We ran DFT-r2SCAN on a free-standing [2-1-10] nanowire (d = 1.15 nm) of trigonal NTa2 (P-3m1) (24-atom Ta16N8 repeat unit) and found that its proportion of bulk bonds up to 2.61 Å long missing from the unrelaxed as-cut structure is 10 % and its undercoordinated atom fraction (as cut, before relaxation) is 29 %.

When a free-standing 0.44 nm diameter [0001] nanowire of Pd2Al3 (P-3m1) (5 atoms per repeat, as Al3Pd2) is calculated with DFT-r2SCAN, the proportion of bulk bonds up to 3.08 Å long missing from the unrelaxed as-cut structure is 57 % and the undercoordinated atom fraction (as cut, before relaxation) is 100 %.

When a free-standing [10-10] nanowire (d = 0.45 nm) of hexagonal Si2Ta (P6222) (9-atom Ta3Si6 repeat unit) is calculated with DFT-r2SCAN, the proportion of bulk bonds up to 3.13 Å long missing from the unrelaxed as-cut structure is 53 % and the undercoordinated atom fraction (as cut, before relaxation) is 100 %.